First-principles data

compound, space group, system, functional, remark, result
ordered Si0.5Ge0.5, "Pnma, #62", "(100) slab, 9.8 Å film, hydrogen-capped", DFT-PBE, -, EA 3.8 eV
EuY2Se4, "I-42d, #122", -, DFT-PBE, -, maximum atom-resolved spin moment 6.750 μ_B
zinc-blende gallium bismuthide, "F-43m, #216", "(110) slab, 4.6 Å film", DFT-PBE, -, EA 3.8 eV
HfZrCN, "R3m, #160", "neutral Hf_{Zr}, 28-atom cell, from the pure elements", DFT-PBE, -, E_form -0.1 eV
CoPtAgAl, F-43m, -, DFT-r2SCAN, doubtful, density of electronic states g(E) within roughly 0.2 eV on either side of the Fermi level 0.434 states/eV per atom; maximum atom-resolved spin moment 1.743 μ_B
molybdenum, -, "film with its surfaces parallel to the (110) planes, about 9 Å thick, with W for the outermost Mo", DFT (LDA), -, electron work function 5.1 eV
ordered InBr0.5I0.5, "Amm2, #38", "(010) slab, 11.6 Å film", DFT-HSE06, -, EA 3.4 eV
WMo2, "I4/mmm, #139", "(001) slab, 9.4 Å film", DFT-PBEsol, -, average nearest-neighbor distance ⟨dNN⟩ 2.639 Å; slab thickness between the outermost nuclei 7.554 Å; minimum interatomic distance 2.617 Å